Computed values

compound	space group	case	functional	remark	E_form [eV/atom]
BaSrO2	Cmmm	-	MACE-MPA-0 (machine-learned potential)	-	-2.6
Mn4Al3Zn	I4/mmm	-	r²SCAN	-	-0.3
Ta2PdS6	C2/m	-	r2SCAN+SOC	doubtful: it includes the strain energy of another functional's geometry	-1.0
HfCoGe	Pnma	-	HSE06	doubtful: it includes the strain energy of another functional's geometry	-0.5
Sc4ZrRu5	P4/mmm	-	r²SCAN	-	-0.6
YScZr6Cu4	I4mm	-	PBEsol	-	-0.1
Lu2Sc4Al2N	I4/mmm	-	PET-OMAD-S (machine-learned potential)	-	-0.7
UPt2Sn	P63/mmc	-	r²SCAN	doubtful: it includes the strain energy of another functional's geometry	-0.6
Rb2OsCl4Br2	I4/mmm	-	PBEsol	-	-1.2
HfTiSSe3	C2/m	2D slab, 1 layer	rVV10	-	-1.2
MgSc2N	P63/mmc	-	r2SCAN+D3(BJ)-ATM	doubtful: it includes the strain energy of another functional's geometry	-1.1
CdHgZn8S2Te8	Cm	-	r²SCAN	-	-0.5